According to r2SCAN+rVV10, layered hexagonal (held flat) Zn0.67Mg0.33O with uncompensated vacancies on 6.25% of the O sites (stress-free, one quasi-random Zn32Mg16O45 cell) (remark: not checked against measurements) has a lattice constant a of 3.400 Å and a cell length c of 4.354 Å.

At the PBEsol level, Hf0.5Zr0.5O2 in the centrosymmetric orthorhombic Pbcn structure with tantalum substituting for 3.12% of the cations and nitrogen for 1.56% of the anions (stress-free, one quasi-random Zr16Hf15TaO63N cell) (remark: not checked against measurements) shows an energy relative to the polar o-phase (Pca2_1) of 82.5 meV per formula unit.

According to DD-RSH-CAM, Ru_In in indium aluminum nitride (InAl7N8) (Cm) (an ordered alloy) has a highest thermodynamically stable charge state of 3 e and a lowest stable net charge of -2 e.

At the r2SCAN with HSE06 band edges level, Al_Li in rhombohedral NbLiO3 (R3c) (in the growth that favours it most, with chemical potentials relative to the elements of -2.98 eV for Al and -1.97 eV for Li) (remark: not checked against measurements) shows a charge-state +2 formation energy (EF at the VB maximum) of -7.51 eV and a defect formation enthalpy with the Fermi energy at midgap of -2.48 eV.

At the r2SCAN with HSE06 band edges level, Y on Si's site in zinc-blende GeSi (F-43m) (with the pure elements as reservoirs) (remark: not converged with the cell's size; not checked against measurements) shows a defect formation enthalpy with the Fermi energy at midgap of 1.72 eV and a lowest-formation-energy charge state at midgap of -1 e.

According to r2SCAN+rVV10, the reaction HfCp(NMe2)3 → Hf(C5H5)(NMe2)2* + NMe2* (HfCp(NMe2)3 = (cyclopentadienyl)tris(dimethylamido)hafnium) at a full inhibitor layer of acetic acid (bound by AcOH → C2H3O2* + ½ H2; 6.7 per nm²), less one molecule per cell, on clean Cu(111) surface (1.48 nm² cell) (remark: not checked against measurements; a product has no bond to the surface, and might desorb; a surface atom is drawn up, over an unknown barrier; the inhibitors move aside, over an unknown barrier) has a reaction energy to the adsorbed products, relative to the separated reactants of 0.18 eV.

According to HSE06, C substituting for Si close to the interface of SiO2 with the polar 4H-SiC surfaces (1.4 Å into the 4H-SiC from interface 2, the C face, (000-1), of 4H-SiC against SiO2, at a site bonded to 4 C) (remark: one site in one model) has a net magnetic moment (spin only) in charge state +2 of 0.00 Bohr magnetons, a minimum bond length at the C atom (C–C bond), charge state +2 of 1.283 Å and an IAO atomic charge of C for the defect in charge state +2 of 0.02 e.

According to HSE06, Cl_i in Al7BN8 (Cm) (an ordered alloy) (remark: a lower state may be missing; the host's gap may be too narrow; the guest may have taken a host atom's site; this method missed its lab check) has a (+3/+2) defect level above the top of the valence band of 0.49 eV, a (+3/+2) defect level below the bottom of the conduction band of 4.57 eV, a (+2/+1) defect level above the top of the valence band of 1.32 eV, a (+2/+1) defect level below the bottom of the conduction band of 3.73 eV, a (+1/-1) defect level above the top of the valence band of 2.89 eV and a (+1/-1) defect level below the bottom of the conduction band of 2.16 eV.

At the r2SCAN+rVV10 level, the reaction C2H2(g) → C2H2* (addition to dangling bonds; one C atom bonds to each site) at two neighbouring atoms of a step's edge (bare Si and bare Si) on 2×1-reconstructed Si(001) with unrebonded SB steps, otherwise H-terminated (4.73 nm² cell) (remark: this method missed its lab check on barriers; a spin crossing wasn't calculated) shows an activation energy from the adsorbed state of 0.04 eV, an apparent activation energy (TS relative to the separated reactants) of -0.95 eV, an energy barrier of the reverse step of 2.39 eV and an overall activation energy, largest rise from any state to a later one of 0.04 eV.

According to r2SCAN+rVV10, the reaction Hf(NMe2)4 → HfC8H24N4(H)* (in which the surface's O-H bond parts, with what it took from the surface in brackets; Hf(NMe2)4 = tetrakis(dimethylamido)hafnium) at a full inhibitor layer of methanethiol (bound by MeSH + OH* → CH3S* + H2O; 3.3 per nm²) on amorphous HfO2 with 6.7 OH per nm² (1.19 nm² cell) (remark: not checked against measurements; one patch of a glass that a learned potential made) has a reaction energy to the adsorbed products, relative to the separated reactants of -1.77 eV.

At the optB88-vdW//rev-vdW-DF2 level, the reaction SiBrN(CH3)2* → N(CH3)2* + SiBr* on Si-terminated tetragonal MoSi2(112) (remark: the same calculation in rev-vdW-DF2 missed its lab check) shows a reaction barrier measured from the adsorbed reactant of 0.14 eV.

According to rev-vdW-DF2, Cu_Ta in the outermost atomic layer of Ta(110) has a perpendicular height of copper measured from the outermost atoms of the clean surface of -0.14 Å, a displacement Δr of Cu from its nominal lattice site of 0.14 Å, a Cu–Ta nearest-neighbour distance of 2.67 Å, an atoms-in-molecules (AIM) charge of copper of -0.63 e and a maximum host-atom displacement of 0.05 Å.